Calculated properties

La$_2$PtAl$_6$Si$_4$ [R-3m, No. 166], (10-14) surface plane, outermost layer Si, subsurface LaAl$_2$ | r2SCAN meta-GGA | azimuthally averaged tensile surface stress: 0.9 N/m
AgMgGaSe3 [Cm], (010) surface, ending in AgMgGaSe3 over AgMgGaSe3 | r2SCAN+rVV10 | azimuthally averaged tensile surface stress: 0.6 N/m
Mg$_2$Pd$_4$Ga$_3$ [C2/m, No. 12], (010) surface plane, outermost layer Mg$_2$Pd$_4$Ga$_3$, subsurface Mg$_2$Pd$_4$Ga$_3$ | r2SCAN meta-GGA | azimuthally averaged tensile surface stress: 2.5 N/m
SrCo(AsO$_4$)(OH) [P2$_1$2$_1$2$_1$, No. 19], (110) surface plane, outermost layer O, subsurface O, Sr and AsO$_2$ | r2SCAN+U | azimuthally averaged tensile surface stress: 0.5 N/m
beta-tin monosulfide [Cmcm, No. 63], (111) surface plane, outermost layer SnS, subsurface SnS | r2SCAN+rVV10 | azimuthally averaged tensile surface stress: -0.8 N/m
SrPt$_2$Al [R-3m, No. 166], (01-12) surface plane, outermost layer Pt$_2$Al, subsurface Sr | r2SCAN meta-GGA | azimuthally averaged tensile surface stress: 2.1 N/m
BaTiV$_2$O$_8$ [P-3m1, No. 164], (0001) surface plane, outermost layer half a plane of Ba, subsurface O | r2SCAN meta-GGA | azimuthally averaged tensile surface stress: 0.2 N/m
CaNiPt [Imma], (110) surface, ending in half a plane of NiPt over Ca | r2SCAN meta-GGA | azimuthally averaged tensile surface stress: 1.9 N/m